r2SCAN run on (021) Mg2TiB6 surface (Pbam) finished: workfunction = 3.9 eV
PBEsol run on (01-15) NaSc3S4 surface (R-3m) finished: workfunction = 3.1 eV